1. Zr2CeCN2 [C2/m]: r2SCAN heat of formation -1.54 eV atom⁻¹
2. Li-Sr-Tl compound LiSr4Tl12 [Im-3m]: r2SCAN heat of formation -0.32 eV atom⁻¹
3. Pt-Cu-Zn compound Pt2CuZn [P4/mmm]: r2SCAN heat of formation -0.41 eV atom⁻¹
4. C32H34BO4N [P1]: r²SCAN+D4 heat of formation -0.12 eV atom⁻¹
5. Ta-Ni-Be compound TaNi5Be2 [P4/mmm]: r2SCAN heat of formation -0.35 eV atom⁻¹
6. nickel iridium aluminum silicide (Ni6IrAl6Si2) [R-3m]: OFR2 heat of formation -0.60 eV atom⁻¹
7. LiBS2 [I-42d]: r2SCAN heat of formation -0.92 eV atom⁻¹
8. lithium indium telluride (Li5InTe3) [Pnma]: r²SCAN+rVV10 heat of formation -0.97 eV atom⁻¹
9. BiAgLaSb3O11 [P23]: r2SCAN heat of formation -1.75 eV atom⁻¹
10. K2Au3Te3 [Fdd2]: r2SCAN heat of formation -0.49 eV atom⁻¹
11. tungsten rhenium oxide (WReO6) [P6/mmm]: r2SCAN heat of formation -1.98 eV atom⁻¹
12. vanadium tungsten carbide (VWC2) [P63/mmc]: r2SCAN heat of formation -0.32 eV atom⁻¹